Computed values

indium aluminum oxide (InAlO3) [P6_3/mmc], (10-10) surface, 11.3-Å-thick slab; PBEsol; surface energy per unit area 1.09 J m⁻²
AgSbSeTe [P3m1], (11-20) surface, 4.2-Å-thick slab; HSE06@PBE; electron affinity (EA) 3.16 eV
ZrCuSiAs [P4/nmm], (100) surface, 5.5 Å film; PBE; surface energy per unit area 1.67 J m⁻²
Ge7SSe5SnTe2 [Pm]; rev-vdW-DF2; calculated electronic band gap 0.50 eV
hafnium zirconium oxide (HfZr4O10) [I4/m], neutral Hf_Zr, 45-atom supercell, elemental reference states; PBE (remark: doubtful); E_form -0.06 eV
rhombohedral Cl3Cr [R-3], neutral V_Cl, periodic cell with 32 atoms; HSEsol; calculated energy gap between occupied and unoccupied states 0.446 eV; net magnetic moment of the simulation cell (spin only) 1 μB; maximum local spin moment 3.581 μB
lithium tantalum niobium oxide (Li2TaNbO6) [R3]; LDA (remark: doubtful: it includes the strain energy of another functional's geometry); heat of formation -2.96 eV/atom
Ru-Co-Al compound RuCoAl2 [P4/mmm], (110) surface, 6.2-Å-thick slab; LDA; WF 5.05 eV